According to isotropic Eliashberg theory in r2SCAN, ScZrN$_2$ (P$\bar{3}$m1) has a superconducting critical temperature T$_c$ from the isotropic Eliashberg equations of 6.5 K.
At the DFT (r2SCAN) level, ZnBeS$_2$ (Pmc2$_1$) shows a rigidity modulus of 48 GPa and a Young's modulus E of 122 GPa.
According to DFT (r2SCAN), La$_4$Sb$_3$ (I4/mmm) has an α²F-weighted log-average phonon energy from r2SCAN of 6.6 meV, an intrinsic London penetration depth calculated with r²SCAN of 137 nm, a clean-limit coherence length (r2SCAN) of 42 nm, a superconducting gap variation over the Fermi surface (r2SCAN) of 148 % and a twice the first moment of the Eliashberg function α²F(ω) in r2SCAN of 62 meV².
According to r2SCAN+rVV10, LiGa$_2$AsTe$_2$ (Cmc2$_1$) has a magnetic moment of 0.0 μ_B/atom.
At the r2SCAN+rVV10 level, the (010) surface of YTe3 (Cmcm) shows a work function Φ of 5.0 eV.
According to hybrid DFT (HSE06), Ba$_2$MgC$_6$O$_6$N$_6$ (R$\bar{3}$) has a magnetic moment of 0.0 μ_B/atom.
According to Boltzmann equation in the hybrid HSE06, with Pb's mass set to 64, PbCu2O2 (C2/c) (temperature: 300, mass of: Pb, mass: 64.0) has a direction-averaged lattice thermal conductivity κ$_{lat}$ at room temperature from the HSE06 phonon BTE with one element's atomic mass altered of 4.34 W/(m K), a largest principal value of the HSE06 BTE lattice thermal conductivity tensor at room temperature after mass substitution on one element of 5.86 W/(m K), a smallest principal value of the HSE06 BTE lattice thermal conductivity tensor at room temperature with the mass of one element artificially altered of 3.14 W/(m K), a lattice thermal conductivity anisotropy ratio κ$_{max}$/κ$_{min}$ at room temperature (BTE, HSE06, one element's mass changed) of 1.87, an isotopically pure κ$_{lat}$ at room temperature (orientational average, phonon BTE, HSE06, mass substitution on one element) of 4.37 W/(m K) and a HSE06-BTE average phonon linewidth normalized by frequency at room temperature with mass substitution on one element of 2.40 %.
According to DFT (r2SCAN), NaSiC$_2$ (F$\bar{4}$3m) has a calculated band gap of 1.2 eV.
According to Boltzmann equation in r2SCAN+rVV10, with P's mass set to 74.9, GeAsP (Pbam) (temperature: 300, mass of: P, mass: 74.9) (remark: relaxed again to a volume 9% smaller than its try's) has a Tr(κ$_{ph}$)/3 at room temperature from the phonon Boltzmann equation at the r2SCAN level, with one atomic species assigned a different mass of 13.95 W/(m K), a maximum directional κ$_L$ at room temperature from the r2SCAN phonon Boltzmann transport equation with one element's mass modified of 35.44 W/(m K), a κ$_{lat}$ along the lowest-conductivity axis (T = 300 K, BTE, r²SCAN, mass of one atomic species changed) of 1.71 W/(m K), a lattice thermal conductivity anisotropy κ$_{max}$/κ$_{min}$ at room temperature with one element's mass changed (BTE, r2SCAN) of 20.69, an isotopically pure average lattice thermal conductivity at room temperature (r2SCAN, BTE, one element's mass changed) of 14.56 W/(m K) and a mean relative phonon linewidth at room temperature (BTE, r2SCAN, one element's mass changed) of 0.40 %.
According to the Bethe-Salpeter equation for an X-ray absorption spectrum (on r2SCAN's bands), Rb$_3$LiF$_4$ (R$\bar{3}$c) has a Li K-edge XANES first-peak cross section (BSE) of 6.70 Mb.
According to DFT (r2SCAN), Co$_7$Pt (Fm$\bar{3}$m) has a magnetic moment of 1.7 μ_B/atom.
According to r2SCAN+rVV10, In$_8$Te$_{12}$S$_3$ (C2/c) has a magnetic moment of 0.0 μ_B/atom.
At the hybrid DFT (HSE06) level, ZnPd$_3$O$_7$ (Pnma) shows a calculated band gap of 2.7 eV.
According to hybrid DFT (HSE06), ReAlGe (I4mm) has a calculated band gap of 0.6 eV.
According to hybrid DFT (HSE06), GeSiBr (P63/mmc) has a calculated band gap of 1.4 eV.
According to r2SCAN+U, Cs$_2$CoUO$_6$ (Immm) has a site magnetic moment (max.) of 2.86 μ_B, a μ$_{0M}$ of 0.00 T and an energy gain of the FM state over the most stable alternative spin configuration of -332 meV per magnetic atom.
At the DFT (r2SCAN) level, PbSn$_2$O$_6$ (Pbcn) shows a formation energy of -1.5 eV/atom.
At the DFT (r2SCAN) level, Ba10Ge7O3 (P-6m2) shows a V/N of 31 Å³/atom.
According to r2SCAN+rVV10, thallium bismuth ditelluride (P6$_3$/mmc) has a bulk modulus K of 35 GPa.
At the DFT (r2SCAN) level, ScHf$_2$ZrC$_4$ (R$\bar{3}$m) shows a bulk modulus K of 215 GPa.
At the r2SCAN+rVV10 level, Sr$_2$PdO$_3$ (Immm) shows a magnetic moment of 0.0 μ_B/atom.
According to G₀W₀@r2SCAN, ScInS$_2$ (R$\bar{3}$m) has a G0W0 Fermi surface complexity factor for electrons of 3.5, a G0W0 electron effective mass along the lightest direction of 0.58 m_0, a maximum eigenvalue of the G0W0 electron effective mass tensor of 0.79 m_0, an assured Fermi surface complexity factor for electrons from G0W0 of 3.5 and an assured G0W0 electron DOS effective mass of 1.61 m_0.
At the r2SCAN+rVV10 level, the (2 0 $\bar{1}$) surface plane of C$_5$H$_8$ON$_2$F$_4$ (C2/c) shows a surface formation energy of 0.2 J/m².
According to Boltzmann equation in PET-MAD, on a structure that the potential relaxed and DFT didn't, NaScS2 (R-3m) (temperature: 300, grain: 20) has a ratio of coherences' conductivity κ$_C$ to total lattice thermal conductivity at room temperature (Boltzmann equation, machine-learned force field) of 1.88 %, a four-phonon scattering rate normalized to the total rate for heat-carrying phonons at room temperature (BTE with MLP force constants) of 13.7 %, a phonon MFP at 50% of cumulative κ$_L$ at room temperature from the Boltzmann transport equation with an MLIP of 14.0 nm, a MLIP lattice thermal conductivity in the a direction at room temperature from the phonon BTE of 8.69 W/(m K), a phononic thermal conductivity κ$_{ph}$ parallel to the crystallographic b axis at room temperature from the BTE with a machine learning potential (MLP) of 8.69 W/(m K) and a MLIP-based BTE lattice thermal conductivity along c at room temperature of 3.54 W/(m K).